Computed values

compound & space group & system & theory & E$_{surf}$ [J m-2] \\
\hline
FeNi6 & I4/mmm & (100) surface, 6.1 Å film & MACE-MPA-0 (machine-learned potential) & 2.81 \\